DFT results

HfPtNiZn (#216) by PET-OMat-S (machine-learned potential) (remark: without LO-TO splitting) → highest optical phonon frequency at Γ 159 1/cm
Zr3ZnC (Pm-3m) by HSE03 → volume 18.3 Å³/atom
Cd4AsP7 (#3) by PET-OMAD-S (machine-learned potential) → B0 50 GPa
ZnIn2O2Se2 (C2) by HSE06 → crystal density 5.287 g/cm^3, mean NN distance 2.175 Å, lattice parameter along the a axis 7.241 Å, lattice parameter b 10.41 Å, c-axis length 5.410 Å, angle β between the conventional lattice vectors a and c 131.7 degrees
LiCdPO4 (#82) by PBEsol (remark: without LO-TO splitting) → highest optical phonon frequency at Γ 994 1/cm
Ga5PAs3Sb (#160) by HISS → volume 23.0 Å³/atom
KPbIrH6 (#156) by DD-r²SCANH → computed band-gap energy 3.38 eV
Mg6NPSb2 (Fm-3m) by HSE06 → conduction-band effective mass 0.19 m_0
YNiSiN (#129), in the LaNiSiN lattice by PBEsol → electrical resistivity at 300 K 38.4 uOhm cm
W2GaC (#194) by HSE12 → electronic density of states near the Fermi level (within about 0.2 eV) 0.388 states/eV per atom
LaInSe2 (#38) by LDA → volume 24.8 Å³/atom
CaPb3Ga4O10 (#1) by PBEsol → volume 13.2 Å³/atom